First-principles data

DFT-PBEsol predicts that LiAuCuIn in #216 has a density of states within about 0.4 eV of the Fermi level of 0.274 states/eV per atom. DFT-PBEsol gives the (001) surface of baddeleyite-type TiO2 in P21/c (4.9 Å film) a surface energy of 0.82 J/m². Experiment gives TiO2 (rutile, P42/mnm) a mean surface energy of 2.2 J/m² (anhydrous surface). DFT-PBEsol gives 15R-ZnS in R3m a formation energy of -0.82 eV per atom. Measurements on ZnS (sphalerite, F-43m) find a formation enthalpy of -202.9 kJ/mol (298 K). DFT (r2SCAN) gives Hf7TaC5 in #8 a density of states within about 0.4 eV of the Fermi level of 0.341 states/eV per atom. DFT-PBE gives a (001) film of W2Mo (about 14 Å thick, with Ru for the outermost W) a work function of 4.34 eV. DFT-PBE predicts that a (0 1 0)-oriented WPtNi surface in #44 (3.8 Å film) has a surface energy of 2.87 J/m². DFT (LDA) predicts that a (1 1 0)-oriented IrNi2Cu surface in #47 (8.5 Å film) has a net magnetic moment of 0.18 μB per atom. DFT-PBEsol gives Na2Re2AsP in P4mm (under +3% of biaxial strain in the (001) plane) a density of states within about 0.4 eV of the Fermi level of 0.582 states/eV per atom. DFT-PBEsol predicts that Li2Zn2AsP in #115 (remark: doubtful) has a mean electronic relative permittivity of 11.11 and a long-wavelength refractive index (mean over directions) of 3.333. DFT-PBEsol predicts that Se substituting for Br in CsK3Br4 in Im-3m (6.25% Se) has a net spin moment of the cell of 0.999 μB and a largest spin moment on one atom of 0.477 μB. WC predicts that Au4Zn3Cd in #166 has a density of states within about 0.4 eV of the Fermi level of 0.301 states/eV per atom. DFT-PBEsol gives a (11-20)-oriented InAu2Bi surface in #187 (6.6 Å film) a mean distance to the nearest neighbour of 2.794 Å, a distance between the film's outermost nuclei of 4.735 Å and a shortest distance between two atoms of 2.720 Å. DFT-PBEsol gives a neutral In vacancy in InAlO3 in R3c (40-atom cell) a net spin moment of the cell of 2.999 μB and a largest spin moment on one atom of 0.393 μB. DFT (LDA) predicts that cadmium at the tin position (Cd_Sn) in AgCu2Sn in #187 (1 in 8) has a density of states within about 0.4 eV of the Fermi level of 0.386 states/eV per atom. MACE-MPA-0 (machine-learned potential) gives Fe2InSb in #187 a formation energy of 0.08 eV per atom. BLYP gives a neutral aluminum vacancy (V_Al) (site 2 of 3) in Al5BN6 in #146 (48-atom cell) a net spin moment of the cell of 3 μB and a largest spin moment on one atom of 0.643 μB. PET-OMat-S (machine-learned potential) gives Hg3Zn2SeTe4 in #8 a volume of 32.5 Å³ per atom. DFT-PBE gives the (11-20) surface of PtNiAl3 in P3m1 (6.2 Å film) a density of states within about 0.2 eV of the Fermi level of 0.488 states/eV per atom. DFT-PBEsol gives a (0 0 1)-oriented iridium oxide surface in #136 (4.7 Å film) a surface energy of 2.92 J/m². DFT (r2SCAN) gives Hf3ZrC4 in #221 a volume of 12.6 Å³ per atom. DFT (LDA) predicts that Pb3HgSeTe3 in #38 has a volume of 30.1 Å³ per atom. SCAN predicts that Zr2SnGeO8 in #71 has a hole mass (harmonic mean over directions) of 1.667 m_e. PET-OMAD-S (machine-learned potential) gives Sn2GeSi in #156 a volume of 27.5 Å³ per atom. DFT (LDA) predicts that a (11-20)-oriented Al2CTe surface in #160 (3.6 Å film) has an ionization potential of 5.23 eV.